Simulation summary

Q: What does LDA give for HfSiGe$_{2}$O$_{8}$ (space group Cmmm) (remark: doubtful: it includes the strain energy of another functional's geometry)?
A: The formation energy is -2.72 eV/atom.

Task: estimate the PBEsol result for Al$_{4}$NiCuRh$_{6}$ (space group I4/mmm).
Answer: formation energy -0.70 eV/atom

Task: estimate the PBEsol result for ZnAuY$_{4}$ (space group P4/mmm).
Answer: formation energy -0.38 eV/atom

Task: estimate the PET-OMat-S (machine-learned potential) result for Mo$_{2}$WTa (space group Cmmm).
Answer: formation energy -0.07 eV/atom

Task: estimate the PBEsol result for PbSnS2 (space group P4/nmm).
Answer: formation energy -0.51 eV/atom

Q: What does PBEsol give for Zn$_{2}$LaCaAs$_{2}$ (space group P$\bar{3}$m1)?
A: The formation energy is -0.75 eV/atom.

Task: estimate the LDA result for Ga5AlP6 (space group C222) (remark: doubtful: it includes the strain energy of another functional's geometry).
Answer: formation energy -0.43 eV/atom

Task: estimate the LDA result for Nb2Ta4Mo3 (space group P-3m1) (remark: doubtful: it includes the strain energy of another functional's geometry).
Answer: formation energy -0.08 eV/atom